Simulation summary

Task: estimate the r²SCAN+rVV10 result for Cl2 F3 H1 O1 Sn2 (P1).
Answer: crystallographic density D$_{x}$ 4.12 g cm⁻³, signed distance to the hull of all other phases (positive above) 18 meV/atom and cohesive energy 3.82 eV atom⁻¹

Q: What does DFT (r2SCAN) give for Gd3 Lu1 O16 Pa4 (P$\bar{4}$m2)?
A: The crystallographic density D$_{x}$ is 9.73 g cm⁻³, the signed distance to the hull of all other phases (positive above) is 3 meV/atom and the cohesive energy is 7.61 eV atom⁻¹.